First-principles data

Calculations on Ag2BaSSe3Si [P1, #1] with DFT-HSE06 yield an electronic contribution to the dielectric constant of 6.05, a real part of the refractive index of 2.46, a birefringence magnitude of 0.186, a sub-gap reflectivity R of 0.178 and an electronic polarisability of 29.9 Å³ per formula unit.